formula & symmetry & system & method & remark & result \\
\hline
thermal atomic layer deposition of RuSi from sequential pulses of [RuCl2(CO)3]2 and then SiH2Cl2 on the Ru/Si-terminated (110) surface of CsCl-type RuSi & - & doses: 10 Pa for 2 s then 100 Pa for 10 s, with 5 s purges & a mean-field microkinetic model on r2SCAN+rVV10//rev-vdW-DF2 (worse than guessing on published processes) & this model missed its lab check; growth from the precursor alone may be false; the model has no sink for the precursor's carbon, so any that stays limits growth; some by-products' volatility is assumed; self-limited growth, off the film's composition, with solid SiC favoured & net number of Ru atoms deposited per unit area per cycle at 100 °C 0.24 atoms/nm²; net number of Si atoms deposited per unit area per cycle at 100 °C 0.36 atoms/nm² \\
sapphire (Al2O3) & - & carbon–vacancy defect pair (CAl–VAl), charge -1, spin 1/2, about C1 symmetry, nucleus: O with 3 Al at 1.87 to 1.94 Å, with the most spin & HSE & - & ¹⁷O principal hyperfine coupling constant (smallest in magnitude) 69.4 MHz; intermediate-magnitude principal value of the ¹⁷O hyperfine tensor 69.9 MHz; principal component of A(¹⁷O) with the largest absolute value -296 MHz; core correction A_1c to the ¹⁷O Fermi-contact hyperfine coupling 102 MHz \\
hcp Ca & P63/mmc & - & r2SCAN + Boltzmann transport & - & a-axis phonon-limited resistivity at 673 K 15.7 μΩ cm; ρ_ph along the c axis at 673 K 13.0 μΩ cm; directionally averaged electron-phonon resistivity at 673 K 14.7 μΩ cm \\
cubic Ru-Al compound RuAl & Pm-3m & vacancy-assisted silver migration, substitutional on the Ru site, paired with V_Ru & r²SCAN & not checked against measurements; an upper bound; activation energies built on it missed their lab check & migration barrier in all three dimensions 2.35 eV; peak energy of the highest impurity–vacancy exchange step, measured from the most strongly bound impurity–vacancy pair 1.66 eV \\
2×1-reconstructed silicon (001) surface passivated with hydrogen & - & reaction GeH3SiH3(g) + H* → SiH3* + GeH4(g) (exchange with a surface group; the two bonds swap partners) at a surface Ge atom next to Ge, computational cell spanning 2.36 nm^2 & r2SCAN+rVV10 & its k-points omit Γ, so the gap may be too wide & pre-reaction HOMO level of the slab relative to E_vac -5.38 eV; vacuum-aligned lowest empty level of the slab before the surface reaction -3.39 eV; position of the slab's highest filled level on the vacuum scale following the reaction and release of any volatile product -5.37 eV \\
co-substituted antipolar Pbca-HfO2 with Gd at a cation fraction of 3.12% and F at an anion fraction of 1.56% & - & fully relaxed Hf31GdO63F supercell, one special quasi-random structure & r2SCAN+rVV10 & not checked against measurements & min(a_pc, b_pc, c_pc) 5.004 Å; b_pc (a_pc ≤ b_pc ≤ c_pc) 5.063 Å; maximum pseudocubic lattice parameter 5.230 Å \\
CH3N(C)CH(ads) on Rh(111) & - & - & RPBE//rev-vdW-DF2 & the same calculation in rev-vdW-DF2 missed its lab check & formation energy referenced to gas-phase CH4, NH3 and H2 4.84 eV \\
the gas-phase dissociative electron attachment e⁻ + ZrCl4(NMe3) → ZrCl4⁻ + NMe3 & - & - & ωB97M-V//ωB97X-D3(BJ) & not checked against measurements & thermochemical threshold E_th(0 K) -0.63 eV \\
HfF4(100) & - & top Hf atom (originally bonded to 6 F) carrying 1 Br (the surface has 1 F fewer), 1.52 nm² cell & r2SCAN+rVV10 & - & Bader charge on Hf 2.79 e; Δz(Hf), outward positive 0.01 Å; shortest Hf-surface bond distance, d_min 2.00 Å; residual coordination number of the Hf atom to the surface 5 \\
single Au atom on unsupported pristine single-layer graphene at 6% equibiaxial tensile strain & - & adatom at its adsorption site, supercell with 72 sheet atoms & r2SCAN+rVV10 & - & work function on the adatom side of the sheet 4.89 eV \\
dissociation of adsorbed Mo(cyclo[CCHCHCHCH]) into Mo* and cyclo[CCHCHCHCH]* on Mo(321) & - & - & harmonic transition-state theory on RPBE//rev-vdW-DF2 & - & log10 of the forward rate coefficient in s⁻¹ at 200 °C 10.9; log10 of the forward rate coefficient in s⁻¹ at 300 °C 11.3; log10 of the forward rate coefficient in s⁻¹ at 400 °C 11.5; base-10 logarithm of the per-site reverse rate constant in s⁻¹ at 300 °C and unit coverages 8.4 \\
the gas-phase dissociative ionization e⁻ + Hf(OMe)3(SMe) → Hf(OMe)3 + SMe⁺ + 2 e⁻ & - & - & B2GP-PLYP-D3(BJ)//ωB97X-D3(BJ) & not checked against measurements & thermochemical threshold E_th(0 K) 13.07 eV \\
CH3CH(CH3)OH* decomposition to CH3C(CH3)OH* + H* over Ru(0001) in the presence of coadsorbed ethylcyclopentadienyl (EtCp) at 1.9 nm⁻² & - & periodic surface cell of 1.59 square nanometres & optB88-vdW//rev-vdW-DF2 & the same calculation in rev-vdW-DF2 missed its lab check on clean surfaces' barriers & activation energy from the adsorbed reactant 1.15 eV \\
amorphous SiOCN with 11 at.% H (Si40O40N18C10H14 model) & - & one CO molecule, at one cell's bottleneck, in a ring of 9 Si, 2 C, 4 N and 3 O atoms, centred 1.94 Å from the nearest atom of the undisturbed glass, closest contact C to H 2.32 Å & r2SCAN+rVV10 & not checked against measurements; the glass is a bond-switching model; for the intact gas, which may also react with the glass & E_a for permeation (highest transition state on the easiest route through the glass vs. the free gas) 0.97 eV; activation energy for diffusion, from the most stable site to the top of the easiest path through the glass 1.35 eV; permeation-barrier zero-point correction ΔE_ZPE 0.05 eV \\
freestanding rutile-type TiO2 (P42/mnm) nanosheet with (110) faces and a thickness of 4 cation layers & - & 2×1 cell, with 2 × (O replaced by 2 F) on each face per 38 Å² cell & one-shot HSE06 on r2SCAN+rVV10 orbitals and geometries & not checked against measurements; one-shot gaps come out too wide in this compound; the k-mesh can miss a band edge & electron affinity (EA) based on the bulk conduction band edge, averaged over the top and bottom surfaces 5.71 eV \\
TaN/Al0.67Sc0.33N/TaN stack in short circuit ((0001)-oriented wurtzite film, Ta-terminated (111) electrodes) & - & thickness = 8 cation planes, lower-concentration cation in ordered zigzag chains, misfit strain applied to the rock-salt TaN electrodes, abrupt interfaces and a single domain assumed & PBEsol with a finer k-mesh on r2SCAN+rVV10 geometries & the same calculation in HSE06 missed its lab check; the electrode is strained by up to 5.4%; a band edge is near the Fermi level in r2SCAN+rVV10, so carriers may spill into the film & electron barrier Φ_e at the interface with negative bound polarization charge 0.62 eV; electron injection barrier at the electrode to which the polarization points -0.03 eV; Φ_p (P pointing away from the interface) 1.97 eV; p-type Schottky barrier with polarisation pointing towards the interface 2.63 eV \\
InGaZnO4 in the amorphous state & - & O atom (bonded to 1 In, 1 Ga and 1 Zn; 2.50 Å from the defect) at an O vacancy holding two H (charge 0; as two H on metals; the missing O was bonded to 2 In, 1 Ga and 1 Zn; nearest metals In at 2.1 Å, Zn at 2.2 Å, Ga at 2.3 Å, In at 2.6 Å and Zn at 3.0 Å) & r²SCAN & such values missed their lab check; a learned potential made the glass & ¹⁷O quadrupolar coupling constant C_Q 3.93 MHz; η_Q 0.28 \\
beta-Si3N4 & P63/m & Hf on Si's site, net spin 0 μB at charge 0 and 1 μB at charge -1 & HSE & such barriers missed their lab check, and real ones can be far lower & classical barrier for electron capture at charge state 0 (configuration-coordinate diagram) 0.02 eV; Marcus electron-capture barrier, q = 0 0.00 eV \\
tetragonal ZrSiO4 & I4_1/amd & zirconium vacancy (VZr), charge +1, spin 1/2, about C1 symmetry, nucleus: O with 1 Si at 1.63 Å and 2 Zr at 2.11 to 2.32 Å, 2.77 Å from the atom with the most spin & PBEsol on HSE06 geometries & the state is in doubt & ¹⁷O isotropic hyperfine coupling constant -3.75 MHz; ¹⁷O anisotropic HFCC A_aniso (A∥ = A_iso + 2A_aniso) -6.98 MHz; Voronoi atomic spin population ρ 0.042 electrons \\
cubic Cu & Fm-3m & lanthanum on a copper site at a coherent twin boundary (CTB) on (111) & PBEsol on r2SCAN geometries & not checked against measurements & E_seg at the site nearest the fault plane, negative for binding -0.050 eV; E_seg at the most stable site near the fault, negative for binding -0.059 eV \\
TiN/Al0.67Sc0.33N/TiN stack in short circuit ((0001)-oriented wurtzite film, Ti-terminated (111) electrodes) & - & 8 cation planes thick, ordered alloy with zigzag chains of the rarer cation, rock-salt TiN strained to fit the film, abrupt single-domain model, with 1 N added for each outermost cation at its top interface, polarized away from the top interface, planes counted from the interface that the polarization points away from & r2SCAN+rVV10 & not checked against measurements; the electrode is strained by up to 5.6%; an electrode reconstructed & cation–anion polar displacement along the film normal in cation plane 7 0.48 Å; cation–anion polar displacement along the film normal in cation plane 8 0.52 Å \\
OH/4H-SiC(0001) (1 OH on every top-layer Si) & - & N atom (in C8H26N4Zr; bonded to H, 2 C and Zr; donating an H bond to O; one of 2 alike) of reacted Zr(NMe2)4 (turned into C8H26N4Zr (with H2 from the slab, on O)), θ = 1.02 nm⁻² & r2SCAN ΔSCF on r2SCAN+rVV10 geometries & its lab check passed, but had no case like this; an idealized termination; other products may be lower & nitrogen 1s ionisation energy referred to the adsorbate-free surface's vacuum level after calibration against a single measured line 403.83 eV \\
Σ75 (7-51)[11-2] symmetric tilt grain boundary in fcc Au & - & - & GGA-PBEsol & not checked against measurements; a lower structure may exist; the work of separation may be too high; may not be converged; may depend on the cell's size; the boundary is a wide layer & work of separation, W_sep 2.10 J m⁻² \\
Heusler LiPd2Ge & Fm-3m & r2SCAN structure & r²SCAN & the lattice has imaginary phonons at 295 K in one or more functionals & ρλ at constant λ 7.85 ×10⁻¹⁶ Ω m² \\